When the (100) facet of LaRuNAs (space group No. 129) (thickness t = 8.1 Å) is calculated with PBEsol, the E_vac − E_F is 3.34 eV.
We ran LDA on a Mn-for-Co substitution in FeCoNiAl (space group No. 216) (on 1 of 8 sublattice sites) (remark: doubtful) and found that its total spin moment per cell is 31.67 Bohr magnetons.
When the (112̄0) facet of AgCuAl₄ (space group No. 156) (thickness t = 5.7 Å) is calculated with r2SCAN (remark: doubtful: the cells may differ in a second way, such as a distortion that only some of them made, so their differences needn't come from the stated change), the E_vac − E_F is 4.33 eV.
When the (11-20) surface of Ge3C (space group R-3m) (5.4 Å film) is calculated with MACE-MPA-0 (machine-learned potential), the surface energy per unit area is 0.39 J m⁻².
When FeGa3 (space group P42/mnm) is calculated with BEEF-vdW, the calculated largest energy gap near the Fermi level is 0.487 eV and the calculated gap between the highest occupied and lowest unoccupied levels is 0.487 eV.
When a neutral Ag vacancy (3-fold site) in Ag₅Pb₂O₆ (space group No. 162) (26-site supercell, all Δμ = 0 relative to the elemental phases) is calculated with TPSS (remark: doubtful: it includes the strain energy of another functional's geometry), the formation energy is 0.40 eV.
When Y2PTe (space group P63/mmc) is calculated with r2SCAN+SOC (remark: doubtful: it includes the strain energy of another functional's geometry), the E_f is -1.83 eV atom⁻¹.
We ran MACE-MPA-0 (machine-learned potential) on Sc₂CrC₂ (space group No. 12) (remark: without LO-TO splitting) and found that its ω_max(Γ) is 677 cm⁻¹.
When a neutral Se vacancy (site 2 of 7) in NbW3SSe7 (space group Pm) (24-atom cell, from the pure elements) is calculated with PET-OMAD-S (machine-learned potential) (remark: doubtful: it includes the strain energy of another functional's geometry), the formation energy is 3.41 eV.
When Sn₃GeCSi₇ (space group No. 8) is calculated with PBEsol, the E_f is 0.22 eV atom⁻¹.
When a neutral Mg vacancy (next to 8 Mg) in Mg₅Sc₃ (space group No. 139) (32-atom simulation cell) is calculated with PBEsol, the near-Fermi-level density of states (DOS, window half-width ≈ 0.4 eV) is 0.961 states/eV per atom.
We ran HSE06 on the (112̄0) facet of AgMnSe₂ (space group No. 164) (thickness t = 7.5 Å) and found that its calculated E_g is 0.00 eV.
We ran mBEEF on the (100) facet of WSi (space group No. 129) (thickness t = 11.0 Å) and found that its E_vac − E_F is 4.42 eV.
We ran r2SCAN on a Te-for-P substitution (next to 2 P) in HgP₂ (space group No. 96) (on 1 of 32 sublattice sites) and found that its substitution energy E_sub is 1.31 eV.
We ran r2SCAN+rVV10 on Cs₆Fe₂O₅ (space group No. 8) and found that its calculated largest energy gap near the Fermi level is 1.864 eV and its calculated gap between the highest occupied and lowest unoccupied levels is 1.864 eV.
When the (100) facet of Sr₂TaO₄ (space group No. 139) (thickness t = 8.0 Å) is calculated with r2SCAN, the average distance from each atom to its closest neighbor is 2.117 angstrom, the height difference between the highest and lowest nuclei in the film is 6.319 angstrom and the shortest interatomic distance is 1.929 angstrom.